Mn₃O₂F₆ (space group P1̄) | r2SCAN+U | ΔHf -2.45 eV atom⁻¹
Zr₂Ir₂Au (space group P4/mbm) | r2SCAN | imaginary part of the interband dielectric function at 0.5 eV 79 | imaginary part of the interband dielectric function at 0.75 eV 54 | imaginary part of the interband dielectric function at 1 eV 33 | imaginary part of the interband dielectric function at 1.25 eV 29 | imaginary part of the interband dielectric function at 1.5 eV 22 | imaginary part of the interband dielectric function at 2 eV 20
ordered La₃Mg₁.₅Zn₀.₅ (space group P2₁/m) | r2SCAN | zinc electric field gradient (Vzz) 0.96 ×10²¹ V/m² | quadrupole asymmetry parameter for zinc 0.08 | size of the Zn NMR quadrupolar coupling CQ 2.83 MHz | Zn NQR frequency ν_NQR (highest line) 0.847 MHz
In8As7P (space group F-43m) | r2SCAN+rVV10 | phosphorus electric field gradient (Vzz) 0.00 ×10²¹ V/m²
KCr₃S₅ (space group C2/m) | r2SCAN | electron effective mass 2.70 m_0
CuCdF₄ (space group I4/mcm) | r2SCAN+U | total magnetic moment per atom 0.00 Bohr magnetons per atom
KNaFe₂Br₈ (space group P3̄) | r2SCAN+U+rVV10 shifted to the HSE06 gap | static refractive index n(0) 1.88 | electronic dielectric constant 3.52 | refractive index at a wavelength of 589 nm 1.98 | birefringence in the long-wavelength limit 0.010 | birefringence Δn at 589 nm 0.010 | Abbe number Vd 8.9
Ba₂CaPt₇B₂ (space group R3̄m) | r2SCAN | plasma frequency 2.85 eV | root-mean-square Fermi velocity 5.45 ×10⁵ m/s | electrical resistivity times electron MFP 34.6 ×10⁻¹⁶ Ω m² | ωp,min 2.06 eV | largest principal value of ωp 3.99 eV | electrical resistivity times electron mean free path (ρ·λ) for transport along the best axis 18.9 ×10⁻¹⁶ Ω m²
RbGeI₂Br (space group Cm) | r2SCAN+rVV10 | me* at 5° from a 0.11 m_0 | electron effective mass along [010] 0.18 m_0 | electron effective mass at 5° from c* 0.93 m_0
Na₃Tl₃PbCl₈ (space group R3̄m) | r2SCAN+rVV10 | lead electric field gradient (Vzz) 3.03 ×10²¹ V/m² | quadrupole asymmetry parameter for lead 0.00
Ba3CuTc2O9 (space group C2/m) | HSE06 | calculated minimum direct energy gap 0.93 eV
Mg6Pt5Zn (space group P2/m) | r2SCAN | R(450 nm) 63 % | R(550 nm) 67 % | R(633 nm) 67 % | R(650 nm) 67 %
Sr₃Ga₃Al (space group C2/m) | r2SCAN | spectral position of the reflectivity minimum 580 nm | reflectivity at the dip 49 %
NaLiPuCl₅ (space group C2/c) | r2SCAN+U | μ_Pu 4.72 Bohr magnetons
Ca₂CuGa₆ (space group P3̄m1) | r2SCAN | ΔHf -0.38 eV atom⁻¹
TlHg₂InBr₄ (space group P1) | r2SCAN+rVV10 | dNN(In–Br) 2.50 Å | smallest mercury–mercury separation d_min 3.17 Å | dNN(Tl–Hg) 3.18 Å
Ti₂Ta₃Rh (space group C2/m) | r2SCAN | R(450 nm) 53 % | R(550 nm) 60 % | R(633 nm) 62 % | R(650 nm) 63 %
BaLaRuIn₂ (space group P4/mmm) | r2SCAN | volume 30.2 A^3/atom
AgNiF₃ (space group Cmcm) | r2SCAN+U shifted to the HSE06 gap | refractive index na at 589 nm 1.72 | index of refraction along b at a wavelength of 589 nm 1.69 | index of refraction for c-polarized light (589 nm) 1.68
CsNa₂Be₆(BO₃)₅ (space group C2) | r2SCAN + SOC | spin-splitting energy ΔE (VB) 0.00 meV | conduction-band spin splitting Δc 0.00 meV
Nb₄MoGe₃ (space group I4/mcm) | r2SCAN | plasma frequency 3.08 eV | root-mean-square Fermi velocity 3.17 ×10⁵ m/s | electrical resistivity times electron MFP 17.8 ×10⁻¹⁶ Ω m² | ωp,min 2.79 eV | largest principal value of ωp 3.60 eV | electrical resistivity times electron mean free path (ρ·λ) for transport along the best axis 13.2 ×10⁻¹⁶ Ω m²
MgNbPtCu (space group F4̄3m) | r2SCAN | imaginary part of the interband dielectric function at 0.5 eV 25 | imaginary part of the interband dielectric function at 0.75 eV 32 | imaginary part of the interband dielectric function at 1 eV 39 | imaginary part of the interband dielectric function at 1.25 eV 62 | imaginary part of the interband dielectric function at 1.5 eV 49 | imaginary part of the interband dielectric function at 2 eV 23
ordered AgI₀.₅Br₀.₅ (space group I4̄2d) | r2SCAN+rVV10 | convex hull distance ΔE_hull 49 meV atom⁻¹ | E_coh 2.62 eV atom⁻¹ | density 5.48 g/cc | ΔHf (incl. SOC) -0.292 eV atom⁻¹
BiCu₃O₄ (space group Pm3̄n) | r2SCAN+U | electronic density of states at the Fermi level N(EF) 0.23 per eV per atom